First-principles data

With r2SCAN, we obtain for LuCo4P3 (space group P4/mmm) a shear modulus μ of 115 GPa and a tensile modulus of 288 GPa.

With r2SCAN+rVV10, we obtain for KLa(CO$_3$)$_2$ (space group R$\bar{3}$) a shear modulus μ of 13 GPa and a tensile modulus of 36 GPa.

With r2SCAN, we obtain for LaRu$_2$Ge$_2$ (space group I4/mmm) a shear modulus μ of 66 GPa and a tensile modulus of 168 GPa.

With PBE, we obtain for TmAu$_3$ (space group Pmma) a shear modulus μ of 26.5 GPa and a tensile modulus of 74 GPa.

With PBE, we obtain for TiVN$_2$ (space group R$\bar{3}$m) a shear modulus μ of 182 GPa and a tensile modulus of 447 GPa.

With r2SCAN+rVV10, we obtain for RbTlGeTe$_4$ (space group I$\bar{4}$) a shear modulus μ of 7.8 GPa and a tensile modulus of 19.5 GPa.

Calculations on Li2HfAs2 (space group P-3m1) with r2SCAN yield a shear modulus μ of 49.1 GPa and a tensile modulus of 117 GPa.

With r2SCAN, we obtain for YCoIn5 (space group P4/mmm) a shear modulus μ of 40 GPa and a tensile modulus of 103 GPa.

With r2SCAN, we obtain for Zr$_2$BeSiS (space group P$\bar{6}$m2) a shear modulus μ of 101 GPa and a tensile modulus of 243 GPa.

Calculations on LuBiO$_4$ (space group P$\bar{1}$) with r2SCAN yield a shear modulus μ of 52.6 GPa and a tensile modulus of 136 GPa.

Calculations on ScAuGa (space group Pnma) with r2SCAN yield a shear modulus μ of 52 GPa and a tensile modulus of 135 GPa.

With r2SCAN, we obtain for MnV$_2$N$_3$ (space group P$\bar{6}$2m) a shear modulus μ of 224 GPa and a tensile modulus of 523 GPa.

With r2SCAN, we obtain for Ta$_3$CP (space group Cmcm) a shear modulus μ of 118 GPa and a tensile modulus of 309 GPa.

Calculations on B1 CeP with PBE yield a shear modulus μ of 50 GPa and a tensile modulus of 122 GPa.

With r2SCAN, we obtain for MnRhIr$_2$Si$_2$ (space group P2$_1$/m) a shear modulus μ of 72 GPa and a tensile modulus of 194 GPa.

Calculations on Eu$_2$IrPtSn$_4$ (space group Amm2) with r2SCAN yield a shear modulus μ of 33 GPa and a tensile modulus of 86 GPa.